First-principles data

We ran TPSS on Nb3AsP2 (Cm) (Cm order with 42% unlike pairs) (remark: doubtful: it includes the strain energy of another functional's geometry) and found that its total energy with respect to the Cm configuration with 25% unlike-atom pairs is 3.861 meV atom⁻¹.